First-principles data

ScAl [Pm-3m], stoichiometric crystal by r2SCAN + transition-state theory with r2SCAN vibrations (remark: this method missed its lab check on diffusion in compounds; a lower path may exist) -> local Arrhenius slope at 300 °C, as an activation energy, of the net-transport (not tracer) diffusivity of Sc 2.30 eV, base-10 logarithm of the net-transport diffusion coefficient of scandium, as distinct from its tracer value, in cm²/s at 100 °C -32.1, base-10 logarithm of the net-transport diffusion coefficient of scandium, as distinct from its tracer value, in cm²/s at 300 °C -21.2, base-10 logarithm of the net-transport diffusion coefficient of scandium, as distinct from its tracer value, in cm²/s at 400 °C -18.2, pre-exponential factor of the net-transport (not tracer) diffusion coefficient of Sc 0.1 cm²/s, diffusion activation volume of Sc, net mass transport rather than tracer 1.08 atomic volumes